Calculated properties

Compound	Space group	Functional	Remark	Mixing energy relative to BaZrO3 and SrZrO3 in the Pm-3m structure [meV/atom]
BaSrZr2O6	P4/mmm	AM05	doubtful: it includes the strain energy of another functional's geometry	1.343
ordered Ba0.75Sr0.25ZrO3	Im-3m	r2SCAN	doubtful: it includes the strain energy of another functional's geometry	1.143